DFT results

Task: estimate the ωB97M-V/SMD//B3LYP-D4 with no outer waters result for aqueous [Co(C6H4N3)(H2O)5]⁺ (octahedral, quartet, ligand bound by 1 ring N; ligand, in any protonation state: benzotriazole).
Answer: Wiberg index of the bond between cobalt and the ligand's endocyclic nitrogen 0.23, min. Co–O(aqua) Wiberg bond order (WBO) 0.15 and Co–H₂O Wiberg bond order (highest value) 0.16

Q: What does ωB97M-V/SMD//B3LYP-D4 with no outer waters give for the aqueous [Co(C3H3NS)(H2O)5]²⁺ ion (octahedral, quartet, ligand bound by 1 ring N; ligand, in any protonation state: thiazole)?
A: The Wiberg index of the bond between cobalt and the ligand's endocyclic nitrogen is 0.21, the min. Co–O(aqua) Wiberg bond order (WBO) is 0.15 and the Co–H₂O Wiberg bond order (highest value) is 0.16.

Q: What does ωB97M-V/SMD//B3LYP-D4 with no outer waters give for the aqueous [Co(C3H4N2)2(H2O)4]²⁺ ion (octahedral, quartet, ligand bound by 2 ring N, protonated at ring N ×2; ligand, in any protonation state: imidazole)?
A: The Wiberg index of the bond between cobalt and the ligand's endocyclic nitrogen is 0.23, the min. Co–O(aqua) Wiberg bond order (WBO) is 0.13 and the Co–H₂O Wiberg bond order (highest value) is 0.15.